DFT results

Within r²SCAN, MgTi11Si8 [P4/m] (+0.8% biaxial strain in the (001) plane) is found to have a density of electronic states g(E) within roughly 0.4 eV on either side of the Fermi level of 0.685 states/eV per atom.
Within LDA, InBN₂ [R3] (at 10 GPa) is found to have a density of electronic states g(E) within roughly 0.4 eV on either side of the Fermi level of 0.043 states/eV per atom.
WMo3STe7 [Pm] was studied in r2SCAN+rVV10, where its density of electronic states g(E) within roughly 0.4 eV on either side of the Fermi level equals 0.278 states/eV per atom.
Within RPBE, ordered PtNiGe₀.₇₅Sn₁.₂₅ [Pm] is found to have a density of electronic states g(E) within roughly 0.4 eV on either side of the Fermi level of 0.438 states/eV per atom.
MnNi [P4/mmm] (+0.75% uniaxial strain along [001]) was studied in PBE (remark: doubtful), where its density of electronic states g(E) within roughly 0.4 eV on either side of the Fermi level equals 0.937 states/eV per atom.
TiCo₂RuSi₈ [Pmmm] (on the lattice of RuCo2NiSi8) was studied in PBEsol, where its density of electronic states g(E) within roughly 0.4 eV on either side of the Fermi level equals 0.497 states/eV per atom.
Within PBE, HfZr2NbO8 [Pmm2] (remark: doubtful) is found to have a density of electronic states g(E) within roughly 0.4 eV on either side of the Fermi level of 0.257 states/eV per atom.
Pt₇TiSi₅Ge₃ [Pm] (+2.25% uniaxial strain along [100]) was studied in LAK, where its density of electronic states g(E) within roughly 0.4 eV on either side of the Fermi level equals 0.371 states/eV per atom.
Within TPSS, WSi₂C₃ [P3m1] is found to have a density of electronic states g(E) within roughly 0.4 eV on either side of the Fermi level of 0.260 states/eV per atom.
MoTi₃Si₈ [C222] was studied in PBEsol, where its density of electronic states g(E) within roughly 0.4 eV on either side of the Fermi level equals 0.342 states/eV per atom.
Within r2SCAN+rVV10, ZrSnGe₂Se₈ [Pmm2] (at 2 GPa) is found to have a density of electronic states g(E) within roughly 0.4 eV on either side of the Fermi level of 0.395 states/eV per atom.
NiCo₅HfGe₆ [Cmm2] (+0.75% uniaxial strain along [100]) was studied in PBEsol, where its density of electronic states g(E) within roughly 0.4 eV on either side of the Fermi level equals 0.712 states/eV per atom, its spin polarization near the Fermi level equals 1.67 %, its maximum site-projected spin moment equals 0.182 Bohr magnetons, its ΔE vs. the undeformed cell equals 0.520 meV atom⁻¹ and its σ (uniaxial, tension positive) equals 1.905 GPa.
Y2CoIn8 [P4/mmm] was studied in r2SCAN+rVV10, where its density of electronic states g(E) within roughly 0.4 eV on either side of the Fermi level equals 0.393 states/eV per atom.
Within LDA, InNiAuMn [P4/nmm] is found to have a density of electronic states g(E) within roughly 0.4 eV on either side of the Fermi level of 0.529 states/eV per atom, a spin polarization near the Fermi level of -14.46 % and a maximum site-projected spin moment of 3.549 Bohr magnetons.
Within PBEsol, Al₆VY [Fmm2] is found to have a density of electronic states g(E) within roughly 0.4 eV on either side of the Fermi level of 0.475 states/eV per atom.
ordered PtS₀.₂₅SeTe₀.₇₅ [Cm] (+3.6% biaxial strain in the (001) plane) was studied in PBE+D3(BJ), where its density of electronic states g(E) within roughly 0.4 eV on either side of the Fermi level equals 0.323 states/eV per atom, its ΔE vs. the undeformed cell equals 21.42 meV atom⁻¹ and its mean in-plane stress σ_∥ (positive = tensile) equals 4.175 GPa.